r²SCAN gives half-Heusler RuTaSb (T = 600 K) a percentage ratio of third-order to harmonic forces under classical thermal sampling of 16, a percentage share of four-phonon interactions in the scattering of heat-conducting phonons of 5 and a 100 × κC/(κP + κC) of 1.
r²SCAN gives ErAsTe [Pnma, orthorhombic] (T = 600 K) a percentage ratio of third-order to harmonic forces under classical thermal sampling of 22, a percentage share of four-phonon interactions in the scattering of heat-conducting phonons of 9 and a 100 × κC/(κP + κC) of 7.
r²SCAN+U predicts that MgVO3 [Cmcm] (at 300 K) has a percentage ratio of third-order to harmonic forces under classical thermal sampling of 15, a percentage share of four-phonon interactions in the scattering of heat-conducting phonons of 23 and a 100 × κC/(κP + κC) of 3.
r²SCAN+U predicts that PtMnF₆ [R3̄, rhombohedral] (T = 300 K) has a percentage ratio of third-order to harmonic forces under classical thermal sampling of 18, a percentage share of four-phonon interactions in the scattering of heat-conducting phonons of 12 and a 100 × κC/(κP + κC) of 5.
r²SCAN+U predicts that barium monoferrite (BaFe₂O₄) [Cmc2₁, orthorhombic] (T = 600 K) has a percentage ratio of third-order to harmonic forces under classical thermal sampling of 27, a percentage share of four-phonon interactions in the scattering of heat-conducting phonons of 15 and a 100 × κC/(κP + κC) of 35.
r²SCAN predicts that neodymium oxysulfide (Nd₂O₂S) [P3̄m1, trigonal] (T = 300 K) has a percentage ratio of third-order to harmonic forces under classical thermal sampling of 15, a percentage share of four-phonon interactions in the scattering of heat-conducting phonons of 4 and a 100 × κC/(κP + κC) of 1.
r²SCAN predicts that Al₂Ga₄O₉ [P3̄c1, trigonal] (T = 300 K) has a percentage ratio of third-order to harmonic forces under classical thermal sampling of 12, a percentage share of four-phonon interactions in the scattering of heat-conducting phonons of 4 and a 100 × κC/(κP + κC) of 6.
r²SCAN predicts that praseodymium phosphate (PrPO₄) [P2₁/c, monoclinic] (T = 300 K) has a percentage ratio of third-order to harmonic forces under classical thermal sampling of 13, a percentage share of four-phonon interactions in the scattering of heat-conducting phonons of 7 and a 100 × κC/(κP + κC) of 8.
r²SCAN+rVV10 predicts that CuLaBaS₃ [Pnma, orthorhombic] (T = 600 K) has a percentage ratio of third-order to harmonic forces under classical thermal sampling of 28, a percentage share of four-phonon interactions in the scattering of heat-conducting phonons of 17 and a 100 × κC/(κP + κC) of 22.
r²SCAN+rVV10 predicts that aluminum oxychloride (AlOCl) [Pmmn, orthorhombic] (T = 300 K) has a percentage ratio of third-order to harmonic forces under classical thermal sampling of 12, a percentage share of four-phonon interactions in the scattering of heat-conducting phonons of 5 and a 100 × κC/(κP + κC) of 1.
r²SCAN gives In₂TlRb₃O₆ [C2/m, monoclinic] (T = 600 K) a percentage ratio of third-order to harmonic forces under classical thermal sampling of 28, a percentage share of four-phonon interactions in the scattering of heat-conducting phonons of 15 and a 100 × κC/(κP + κC) of 19.
r²SCAN+rVV10 predicts that SnGe2Se3 [P3m1] (at 300 K) has a percentage ratio of third-order to harmonic forces under classical thermal sampling of 22, a percentage share of four-phonon interactions in the scattering of heat-conducting phonons of 11 and a 100 × κC/(κP + κC) of 19.